First-principles data

Q: What does MS1 give for tetragonal Ba1 Ca1 O6 Sr1 Tc1 (I-4, #82) (remark: doubtful: it includes the strain energy of another functional's geometry)?
A: The ΔH_mix relative to Ba2CaTcO6 (I4/m) and Sr2CaTcO6 (I4/m) is 5.912 meV per atom.

Q: What does MS1 give for tetragonal ordered Ba0.5Sr1.5CaTcO6 (P-4, #81) (remark: doubtful: it includes the strain energy of another functional's geometry)?
A: The ΔH_mix relative to Ba2CaTcO6 (I4/m) and Sr2CaTcO6 (I4/m) is 4.738 meV per atom.